First-principles data

Task: estimate the ωB97X-D3(BJ) result for the transition state for the gas-phase abstraction reaction Al(C₂H₅)₃ + NH₂ → Al(CH₃CH)(C₂H₅)₂ + NH₃ (doublet path).
Answer: distance between the C and H atoms of the bond being broken 1.38 Å, Mayer bond order of the breaking C–H bond 0.46, r(N–H) for the bond being formed 1.38 Å and BO_Mayer(N–H) of the forming bond 0.36

Q: What does ωB97X-D3(BJ) give for the Sn(CH₂)(CH₃)₃ + H₂O abstraction channel of the gas-phase Sn(CH₃)₄ + OH reaction?
A: The bond length r(C–H) (reactant 1, reacting bond) is 1.10 Å, the Mayer bond order (MBO) of the reactive C–H bond in the first reactant is 0.95, the first reactant's Hirshfeld charge on tin is 0.52 e and the Hirshfeld charge of the reaction-site C atom in the first reactant is -0.26 e.

Q: What does ωB97X-D3(BJ) give for the gas-phase abstraction SiH(N(CH3)2)3 + NH2 → SiH(N(CH2)(CH3))(N(CH3)2)2 + NH3?
A: The bond length r(C–H) (reactant 1, reacting bond) is 1.10 Å, the Mayer bond order (MBO) of the reactive C–H bond in the first reactant is 0.95 and the Hirshfeld charge of the reaction-site C atom in the first reactant is -0.06 e.

Task: estimate the ωB97X-D3(BJ) result for the reactant complex of the gas-phase abstraction Sn(N(CH3)2)4 + OH → Sn(CH3NCH2)(N(CH3)2)3 + H2O (doublet).
Answer: C-H bond length (bond that breaks during the reaction) 1.10 Å, C-H MBO (bond broken on reaction) 0.95, O–H distance (bond formed in the reaction) 2.43 Å and O–H Mayer BO (bond made in the reaction) 0.00

Q: What does ωB97X-D3(BJ) give for the gas-phase abstraction Ru(cod)(CO)3 + Cl → Ru(cyclo[CH2CH2CHCHCH2CHCHCH])(CO)3 + HCl (cod: 1,5-cyclooctadiene)?
A: The bond length r(C–H) (reactant 1, reacting bond) is 1.10 Å, the Mayer bond order (MBO) of the reactive C–H bond in the first reactant is 0.94, the first reactant's Hirshfeld charge on ruthenium is 0.27 e and the Hirshfeld charge of the reaction-site C atom in the first reactant is -0.07 e.

Task: estimate the ωB97X-D3(BJ) result for the gas-phase abstraction reaction of O atoms with Pt(CH₃)₂(CO)₂ to give Pt(CH₂)(CH₃)(CO)₂ and OH.
Answer: bond length r(C–H) (reactant 1, reacting bond) 1.10 Å, Mayer bond order (MBO) of the reactive C–H bond in the first reactant 0.95, first reactant's Hirshfeld charge on platinum 0.27 e and Hirshfeld charge of the reaction-site C atom in the first reactant -0.26 e

Task: estimate the ωB97X-D3(BJ) result for the transition state of the gas-phase abstraction Al(N(CH3)2)3 + O → Al(CH3NCH2)(N(CH3)2)2 + OH (triplet path).
Answer: distance between the C and H atoms of the bond being broken 1.25 Å, Mayer bond order of the breaking C–H bond 0.65, r(O–H) for the bond being formed 1.34 Å and BO_Mayer(O–H) of the forming bond 0.32

Q: What does ωB97X-D3(BJ) give for the reactant complex of the gas-phase abstraction Ir(EtCp)(CO)2 + NH2 → Ir(cyclo[C(CHCH3)CHCHCHCH])(CO)2 + NH3 (doublet)?
A: The C-H bond length (bond that breaks during the reaction) is 1.10 Å, the C-H MBO (bond broken on reaction) is 0.93, the N–H distance (bond formed in the reaction) is 2.68 Å and the N–H Mayer BO (bond made in the reaction) is 0.00.

Task: estimate the ωB97X-D3(BJ) result for the product complex of the gas-phase abstraction Rh(MeCp)(chd) + O → Rh(cyclo[C(CH2)CHCHCHCH])(chd) + OH (triplet; chd: 1,3-cyclohexadiene).
Answer: C-H bond length (bond that breaks during the reaction) 2.99 Å, C-H MBO (bond broken on reaction) 0.00, O–H distance (bond formed in the reaction) 0.96 Å and O–H Mayer BO (bond made in the reaction) 0.96

Task: estimate the ωB97X-D3(BJ) result for the gas-phase abstraction Rh(EtCp)(CO)2 + Cl → Rh(cyclo[C(CH2CH2)CHCHCHCH])(CO)2 + HCl.
Answer: bond length r(C–H) (reactant 1, reacting bond) 1.10 Å, Mayer bond order (MBO) of the reactive C–H bond in the first reactant 0.97, first reactant's Hirshfeld charge on rhodium 0.21 e and Hirshfeld charge of the reaction-site C atom in the first reactant -0.12 e

Task: estimate the ωB97X-D3(BJ) result for the product complex of the gas-phase abstraction MoH2(EtCp)2 + OH → MoH2(cyclo[C(CHCH3)CHCHCHCH])(EtCp) + H2O (doublet).
Answer: C-H bond length (bond that breaks during the reaction) 2.90 Å, C-H MBO (bond broken on reaction) 0.00, O–H distance (bond formed in the reaction) 0.98 Å and O–H Mayer BO (bond made in the reaction) 0.97

Q: What does ωB97X-D3(BJ) give for the reactant complex of the gas-phase abstraction Ti(CH3CH(CH3)O)4 + CH3 → Ti(CH3CH(CH3)O)3(CH3C(CH3)O) + CH4 (doublet)?
A: The C-H bond length (bond that breaks during the reaction) is 1.11 Å, the C-H MBO (bond broken on reaction) is 0.92, the C–H distance (bond formed in the reaction) is 2.79 Å and the C–H Mayer BO (bond made in the reaction) is 0.02.

Q: What does ωB97X-D3(BJ) give for the gas-phase abstraction Ru(butadiene)(ethylbenzene) + NH₂ -> Ru(cyclo[C(CH₂CH₂)CHCHCHCHCH])(CH₂CHCHCH₂) + NH₃ (PhEt: ethylbenzene)?
A: The bond length r(C–H) (reactant 1, reacting bond) is 1.10 Å, the Mayer bond order (MBO) of the reactive C–H bond in the first reactant is 0.97, the first reactant's Hirshfeld charge on ruthenium is 0.32 e and the Hirshfeld charge of the reaction-site C atom in the first reactant is -0.12 e.